| Crystal | Space group | Theory | E(VB) − E(VB−1) [eV] |
|---|---|---|---|
| Ca(BF4)2 | R-3 | r2SCAN+rVV10 | 0.08 |
| LaCsSe₄ | P4/nbm, tetragonal | r2SCAN+rVV10 | 0.40 |
| Sr5N2S2 | C2/m | r2SCAN+rVV10 | 0.13 |
| SrCsBr₂Cl | P4/mbm, tetragonal | r2SCAN+rVV10 | 0.00 |
| SnSrBaSe₄ | Ama2, orthorhombic | r2SCAN+rVV10 | 0.00 |
| DySrCsCl₆ | P312, trigonal | r2SCAN+rVV10 | 0.00 |
| UPb₂SrS₆ | R3, rhombohedral | r2SCAN+rVV10 | 0.08 |
| sodium hydroxide | Pbcm, orthorhombic | r²SCAN | 0.00 |
| C5H13ClN2O2 | P21 | r2SCAN+rVV10 | 0.00 |
| magnesium hexafluorosilicate | Fm3̄m, cubic | r²SCAN | 0.00 |
| Cu2MgO4 | I41/amd | r²SCAN | 0.03 |
| C₅H₆F₆O₂ | P1, triclinic | r2SCAN+rVV10 | 0.03 |
| SnSc₂Ag₂S₆ | C2/m, monoclinic | r²SCAN | 0.45 |
| AlScCa₂S₅ | Cmc2₁, orthorhombic | r²SCAN | 0.00 |
| AcLiOTe | P4/nmm, tetragonal | r²SCAN | 0.00 |
| Na3BaAs2 | Immm | r2SCAN+rVV10 | 0.00 |